Calculated properties

With SevenNet-l3i5+D3(BJ) (machine-learned potential), we obtain for GeSiO4 (P21) a volume of 15.2 Å³ per atom.

Calculations on the neutral v_Ge defect in MgGeO3 (R32) (40-atom supercell) with r2SCAN yield a net spin moment of the cell of 4 μB and a largest spin moment on one atom of 0.528 μB.

Calculations on the Cu_Zn defect in scandium zinc aluminum oxide ScZnAlO4 (R3m) (sublattice concentration 1/4) with PBEsol yield a net spin moment of the cell of 0.999 μB and a largest spin moment on one atom of 0.588 μB.

With PBEsol, we obtain for ilmenite-type ZnGeO3 (11-20) (R-3) (10.0 Å thick film) (remark: doubtful: the cells may differ in a second way, such as a distortion that only some of them made, so their differences needn't come from the stated change) a surface energy of 1.27 J/m².

Calculations on alpha-quartz BeF2 (0001) (8.7 Å thick film) with r2SCAN yield a mean distance to the nearest neighbour of 1.499 Å, a distance between the film's outermost nuclei of 7.782 Å and a shortest distance between two atoms of 1.401 Å.

With MACE-MPA-0 (machine-learned potential), we obtain for L11 CuNi (11-20) (8.7 Å thick film) a surface energy of 2.09 J/m².

Calculations on the N_O defect (4-fold site) in M-YNbO4 (x_N = 12.5%) with WC yield a net spin moment of the cell of 1 μB and a largest spin moment on one atom of 0.253 μB.

With r2SCAN, we obtain for the neutral v_In defect (next to 1 P and 3 Sb) in In4PSb3 (Pmm2) (32-atom supercell) a calculated gap between filled and empty levels of 0.000 eV.

With PBE, we obtain for VNbCN (11-20) (P3m1) (8.7 Å thick film) a density of states within about 0.2 eV of the Fermi level of 0.704 states/eV per atom.

With PW91, we obtain for CsCl-type LiAg (110) (8.9 Å thick film) (remark: doubtful: it includes the strain energy of another functional's geometry) a surface energy of 0.65 J/m².

Calculations on the tantalum niobium carbide TaNbC2 (R-3m) with PBEsol yield a lattice constant a of 3.143 Å and a lattice constant c of 15.40 Å.

Calculations on the neutral v_Mo defect in tungsten molybdenum telluride WMoTe4 (P-6m2) (24-atom host supercell, chemical potentials taken from the elemental phases) with rev-vdW-DF2 yield a defect formation energy of 3.05 eV.

With PBE, we obtain for the (010) surface of Nb2AsP (Pc) (9.6 Å film) a work function of 3.93 eV.

Calculations on the (100) surface of VCoAg (Imm2) (5.9 Å film) with PBE (remark: doubtful) yield a density of states within about 0.2 eV of the Fermi level of 1.526 states/eV per atom.

With PET-OMAD-S (machine-learned potential), we obtain for the neutral Si_C defect (site 3 of 6) in PbSi5C6 (Pm) (24-atom host supercell, chemical potentials taken from the elemental phases) a defect formation energy of 3.41 eV.

With PBE, we obtain for a (11-20)-oriented slab of Hf-Sn compound HfSn (thickness ~8 Å, Be replacing the outermost Hf atoms) a work function of 4.09 eV.